Crystal  Space group  System  Functional  Remark  Result  measured
PtPdZn  I4mm  -  r²SCAN  -  (ρλ)_ab 8.293 10⁻¹⁶ Ω m²; ρλ along the c-axis 11.10 10⁻¹⁶ Ω m²  -
InTiPt6  P4/mmm  -  SevenNet-0 (machine-learned potential)  -  average volume per atom 16.1 Å³/atom  -
Ag2 Br1 Cl2 I1  P1, #1  -  HISS  -  calculated electronic band gap 0.00 eV  -
Hf3 Pt1 Ru2  P4/mmm, #123  on the lattice of Hf3Ru2Ni  r2SCAN+rVV10  -  calculated electronic band gap 0.00 eV  -
In2 Li2 S1 Te3  C2, #5  -  GGA-PBEsol  -  calculated E_g (direct) 1.389 eV  -
B2 Ge1 P2 Si3  C2, #5  -  GGA-PBEsol  -  heat of formation -0.14 eV per atom  -
TaTiSn2C4  P3m1  -  r²SCAN  -  heat of formation 0.30 eV per atom  -
O12 Sc5 W1 Y1  P1, #1  +1% biaxial strain in the (001) plane  r²SCAN  -  total (electronic + ionic) dielectric constant 30.2  -
Ca2 S3 Y1  P3̄m1, #164  +1.5% uniaxial strain along [0001]  GGA-PBEsol  -  density of states within about 0.2 eV of the Fermi energy 0.213 states/eV per atom; ΔE vs. the undeformed cell 1.417 meV atom⁻¹; uniaxial stress (+ tensile, − compressive) 1.436 GPa  -
Al1 In2 Ir3  P4/mmm, #123  -  r²SCAN  -  density of states within about 0.2 eV of the Fermi energy 0.306 states/eV per atom  -
Y2S2Te  P-3m1  -  r²SCAN  -  reciprocal of the direction-averaged inverse hole effective mass 0.410 m_0  -
Ge2 Hf1 La1 Ni2  P3̄m1, #164  -  MACE-MPA-0 (machine-learned potential)  without LO-TO splitting  ω_max(Γ) 213 cm-1  -
PbO2  C2/m  +1% uniaxial strain along [010]  HSE  -  calculated E_g (direct) 1.042 eV; ΔE vs. the undeformed cell 0.807 meV atom⁻¹; uniaxial stress (+ tensile, − compressive) 1.748 GPa  -
CsRbAuSb  P21/m  -  r²SCAN  -  calculated electronic band gap 1.24 eV  -
velikite (Cu₂HgSnS₄)  -  +0.75% biaxial strain in the (001) plane  r²SCAN  -  average volume per atom 21.4 Å³/atom  -
Sc2Ti4O11  C2/m  -  GGA-PBEsol  -  shear sound speed (polycrystalline) 3.890 km/s; Debye characteristic temperature from elastic data 573.5 K  -
La2 O6 Pb1 Sn1  R3, #146  -  MACE-MPA-0+D3(BJ) (machine-learned potential)  -  heat of formation -2.62 eV per atom  -
Al1 Au1 Mg1 Pt1  F4̄3m, #216  -  rVV10  -  heat of formation -0.66 eV per atom  -
Mg5 Ti3  I4/mmm, #139  -  PET-OMAD-S (machine-learned potential)  -  heat of formation 0.23 eV per atom  -
VCo2Zn  P4/mmm  +3% shear strain between [110] and [001]  WC  -  density of states within about 0.2 eV of the Fermi energy 1.239 states/eV per atom; ⟨v_F⟩ 1.599 10⁵ m/s  -
Hf1 Se1 Te1  P3m1, #156  +2.4% uniaxial strain along [11-20]  rVV10  without LO-TO splitting  ω_max(Γ) 196 cm-1  -
Al1 Ti2 Zn1  P4/mmm, #123  -  HSE  -  bulk modulus B_0 117 GPa  -
Cu3 Nb1 S2 Te2  Cmm2, #35  -  r²SCAN  -  Debye characteristic temperature from elastic data 251.3 K  -
Au2 Mg1 S4 Si1  Pmn2₁, #31  -  GGA-PBEsol  -  lowest zone-center optical phonon frequency (negative if imaginary) 20.41 cm-1; direction-averaged optical dielectric constant 7.505; static refractive index n(0) averaged over directions 2.740  -
hexagonal InGaO₃  -  -2.25% uniaxial strain along [11-20]  GGA-PBEsol  -  calculated E_g (direct) 1.811 eV  unstrained InGaO3 (β-Ga2O3 type, C2/m): band gap 3.3 eV (approximate)
Al1 As1 Ga3 P3  Pmm2, #25  -  r²SCAN  without LO-TO splitting  ω_max(Γ) 426 cm-1  -
F6 Li1 V1  C2/m, #12  +1.2% uniaxial strain along [001]  r2SCAN+D3(BJ)  -  lowest zone-center optical phonon frequency (negative if imaginary) -41.39 cm-1; direction-averaged optical dielectric constant 2.463; static refractive index n(0) averaged over directions 1.569  -
Zr3Au2In  P4/mmm  -  PET-OMat-S (machine-learned potential)  -  c44 63.38 GPa; ν_VRH 0.342; polycrystalline P-wave velocity 3.958 km/s; shear sound speed (polycrystalline) 1.938 km/s; Debye characteristic temperature from elastic data 236.3 K  -
As1 Mn2  P4/nmm, #129  +1% uniaxial strain along [100]  GGA-PBEsol  -  lowest zone-center optical phonon frequency (negative if imaginary) 63.73 cm-1  -
Al1 Ca3 Ga2 Nb1 O14 Si2  C2, #5  +1% uniaxial strain along [100], other dimensions held  r2SCAN+D3(BJ)-ATM  -  direction-averaged optical dielectric constant 3.281; static refractive index n(0) averaged over directions 1.811  -
Mn1 O2 Pd1  R3̄m, #166  -  PBEsol+SOC  -  magnetization M 0.77 μB/atom  -
Cs1 F4 O2 Os1 Rb1  Cm, #8  -1.5% biaxial strain in the (001) plane  B1WC  -  calculated electronic band gap 2.91 eV  -